First-principles data

Formula & Space group & System & Functional & Remark & Surface energy [J/m2] & experimental value \\
\hline
karrooite (MgTi2O5) & Cmcm & (001) surface, 5.1 Å film & PBE & - & 1.12 & - \\
CuPt-ordered In2AsSb & - & (11-20) facet, 8.9 Å film & RPBE & - & 0.30 & - \\
WRuO4 (tungsten ruthenium oxide) & P-42_1m & (001) facet, 17.0 Å film & RPBE & doubtful: it includes the strain energy of another functional's geometry & 1.33 & - \\
tetragonal hafnium dioxide & - & (100) facet, 8.8 Å film & SevenNet-l3i5 (machine-learned potential) & - & 1.40 & - \\
CdGeN2 (cadmium germanium nitride) & R3m & (11-20) facet, 5.0 Å film & LDA & doubtful: it includes the strain energy of another functional's geometry & 1.13 & - \\
hcp cobalt metal & - & (10-10) facet, 8.5 Å film & EAM (force field) & - & 2.38 & Co (β (HCP), P63/mmc): mean surface energy 2.1 J/m² \\
AgIn & C2/m & (100) surface, 12.0 Å film & WC & doubtful: it includes the strain energy of another functional's geometry & 0.72 & - \\
cuprite (dicopper oxide) & - & (111) facet, 4.9 Å film & AM05 & - & 0.96 & - \\
WTiO4 (tungsten titanium oxide) & Imm2 & (100) facet, 8.0 Å film & r²SCAN & doubtful: it includes the strain energy of another functional's geometry & 0.58 & - \\
intermetallic CoAg & P-6m2 & (11-20) facet, 4.0 Å film & EAM (force field) & - & 1.41 & - \\
D023 ZrAl3 & I4/mmm & (100) surface, 8.0 Å film & r²SCAN & doubtful: it includes the strain energy of another functional's geometry & 1.82 & - \\
Nb2AsP & Imm2 & (010) surface, 3.4 Å film & PBE & - & 1.81 & - \\